Simulation summary

rev-vdW-DF2 run on ZrSSe-on-ZrS2 bilayer, AbC BcA stacked, with the ZrSSe layer ordered Se-Zr-S upward, stacking listed bottom to top, anions in uppercase, layers strained to a common in-plane lattice constant (remark: not checked against measurements; sensitive to the choice of valence shells) finished: stacking energy relative to AbC AbC = 31.87 meV per unit cell, distance from the top atomic plane of the lower layer to the bottom atomic plane of the upper layer = 3.112 Å
LDA run on bilayer of HfSSe (Se-Hf-S from the bottom) on HfSSe (S-Hf-Se from the bottom) in AbC BcA stacking, stacking notation starts at the bottom, capitals mark anions (remark: not checked against measurements) finished: stacking energy relative to AbC AbC = 42.55 meV per unit cell, distance from the top atomic plane of the lower layer to the bottom atomic plane of the upper layer = 3.081 Å, interlayer shear phonon frequency with the layers treated as rigid = 8.9 cm^-1, out-of-plane rigid-layer mode frequency = 29.1 cm^-1
optB86b-vdW run on parallel bilayer of CdI2-type CaCl2 in AbC CaB stacking, stacking notation starts at the bottom, capitals mark anions (remark: not checked against measurements) finished: stacking energy relative to AbC AbC = 63.29 meV per unit cell, distance from the top atomic plane of the lower layer to the bottom atomic plane of the upper layer = 3.647 Å
rev-vdW-DF2 run on PtSSe (S-Pt-Se from the bottom) on PtSe2 bilayer with the top layer displaced halfway from the AbC AbC toward the AbC BcA stacking, stacking listed bottom to top, anions in uppercase, layers strained to a common in-plane lattice constant (remark: not checked against measurements; sensitive to the choice of valence shells) finished: stacking energy relative to AbC AbC = 73.67 meV per unit cell, distance from the top atomic plane of the lower layer to the bottom atomic plane of the upper layer = 2.944 Å